{"formula": "CdNi2SiO6", "sg": "P-3m1, #164", "xc": "DFT-PBEsol", "mean atomic volume [Å³/atom]": 10.1}
{"formula": "L12 NbZn3", "sg": "Pm-3m", "xc": "DFT-PBE", "elastic modulus C44 [GPa]": 87.39, "Voigt-Reuss-Hill Poisson ratio ν_VRH": 0.254, "longitudinal sound velocity vl (polycrystalline) [km s⁻¹]": 5.234, "vt (polycrystal) [km s⁻¹]": 3.006, "Debye temperature from elastic wave velocities [K]": 400.1}
{"formula": "GdAuGe3", "sg": "Cmmm, #65", "xc": "PBE+U", "calculated E_CBM − E_VBM over the mesh k-points only (may exceed the true Eg, taken as 0 if below 0.1 eV) [eV]": 0.00}
{"formula": "α-tungsten diphosphide", "case": "under uniaxial strain of -1.5% in the [100] direction", "xc": "PET-OMat-S (machine-learned potential)", "total energy per atom referenced to zero strain [meV/atom]": 3.224, "σ (uniaxial, tension positive) [GPa]": -4.809}
{"formula": "Zr2Ag", "sg": "I4/mmm, #139", "case": "under an applied pressure of 1.5 GPa", "xc": "rev-vdW-DF2", "remark": "without LO-TO splitting", "maximum zone-center phonon frequency (no LO-TO splitting) [cm^-1]": 199}
{"formula": "InS (indium(II) sulfide)", "case": "two-dimensional (2D) nanosheet", "xc": "DFT-PBEsol", "EA [eV]": 4.48}
{"formula": "YSc2N3", "sg": "I4/mmm, #139", "xc": "PW91", "formation energy [eV/atom]": -2.12}
{"formula": "K2AuFeH6", "sg": "P4/mmm, #123", "xc": "PET-OMat-S (machine-learned potential)", "formation energy [eV/atom]": -0.05}
{"formula": "HfTiGeSi3", "sg": "C2", "xc": "DFT-PBE", "a-axis length [Å]": 4.989, "cell length b [Å]": 8.555, "unit cell dimension c [Å]": 5.071, "crystal density [g/cc]": 6.751, "mean distance to the closest neighbouring atom [Å]": 2.620, "β (conventional cell) [degrees]": 119.4}
{"formula": "rock salt sodium hydride", "xc": "DFT (LDA)", "effective mass of electrons [m₀]": 0.45}
{"formula": "ScBi2TiO6", "sg": "R3, #146", "case": "(0001) plane strained biaxially by -1.5%", "xc": "DFT-PBE", "total energy per atom referenced to zero strain [meV/atom]": 5.005, "average of the two in-plane principal stresses (tension taken as positive) [GPa]": -3.559}
{"formula": "CsGeBr3 (caesium germanium bromide)", "sg": "Pm-3m, #221", "case": "using the CsSnBr3 cell parameters", "xc": "PBEsol0", "calculated bandgap energy [eV]": 2.63}
{"formula": "BaMnGe", "sg": "P4/nmm, #129", "case": "(001) plane strained biaxially by -2.4%", "xc": "DFT (r2SCAN)", "calculated bandgap energy [eV]": 0.00}
{"formula": "hP12-WB2", "sg": "P63/mmc", "case": "-1.6% biaxial strain in the (10-10) plane", "xc": "DFT (r2SCAN)", "electronic density of states near the Fermi level (within about 0.4 eV) [states/eV per atom]": 0.244, "total energy per atom referenced to zero strain [meV/atom]": 12.19, "average of the two in-plane principal stresses (tension taken as positive) [GPa]": -13.42}
{"formula": "Sr2CrO4", "sg": "Fmmm", "xc": "DFT (r2SCAN)", "remark": "not the ground state", "electronic density of states near the Fermi level (within about 0.4 eV) [states/eV per atom]": 0.532, "largest local magnetic moment (spin contribution) [μB]": 2.006}
{"formula": "Ti6ZnSn", "sg": "P-6m2", "case": "-1% biaxial strain in the (11-20) plane", "xc": "DFT-PBEsol", "a-axis length [Å]": 5.689, "unit cell dimension c [Å]": 4.624, "crystal density [g/cc]": 5.979, "mean distance to the closest neighbouring atom [Å]": 2.833, "shortest Ti nearest-neighbour distance [Å]": 2.831, "longest Ti bond length in the first coordination shell [Å]": 2.929}